First-principles data

Calculations on Li2ZnGeSe4 (I-42m, No. 121) with DD-PBE0 yield a computed VBM–CBM gap of 2.44 eV. In experiments on Li2ZnGeSe4 (monoclinic, Pc), the band gap is 2.5 eV (approximate value). With DFT-r2SCAN, we obtain for ordered In0.2Ga0.4Al0.4N (Imm2, No. 44) a m_e* of 0.22 mₑ.